Computed values

PdPt3Se8 (R-3)
functional: DFT-PBE
remark: doubtful: it includes the strain energy of another functional's geometry
energy of mixing ΔE_mix (reference states: PdSe2 and PtSe2, both in space group Pa-3): 2.175 meV per atom

(1 0 0) AlGa2P3 surface (Cmc21), 5.8 Å film
functional: DFT-PBE
electron affinity (EA): 4.48 eV

Nb2AsP (Imm2)
functional: PET-OMat-S (machine-learned potential)
bulk modulus B0: 172 GPa

RuCuAl4 (P4/mmm), neutral copper on the ruthenium site (CuRu), 24-atom cell
functional: DFT-PBEsol
DOS near EF (about ±0.4 eV): 0.362 states/eV per atom

ordered Cs0.5Rb0.5O (Imm2)
functional: DFT-r2SCAN
formation energy from the elements: -1.13 eV/atom

wurtzite ZnO (P63mc), (10-10) surface, 14.0 Å film
functional: PET-OMAD-S (machine-learned potential)
E_surf: 0.99 J m⁻²

Fe2PtPd (Pmmm), (110) surface, 6.5 Å film
functional: DFT-PBEsol
magnetic moment: 1.72 μB per atom

La4InSnGe4 (P4/m), neutral La vacancy, 30-atom cell, from the pure elements
functional: DFT-PBE
defect formation energy: 3.31 eV

(1 1 0) bcc metallic lithium surface, 12.1 Å film
functional: DFT-PBE
vacuum work function: 3.24 eV
experiment: Li (bcc, Im-3m): work function = 2.9 eV (polycrystal, field emission)

Hg6SeTe5 (Cm), (010) surface, 20.5 Å film
functional: PBE+D3
remark: doubtful: it includes the strain energy of another functional's geometry
E_surf: 0.26 J m⁻²

Ti4H5 (P-42m)
functional: revTPSS
DOS near EF (about ±0.4 eV): 0.527 states/eV per atom

(11-20) GdY2N3 surface (P-3m1), 6.9 Å film
functional: DFT-PBEsol
maximum site-projected spin moment: 6.782 μ_B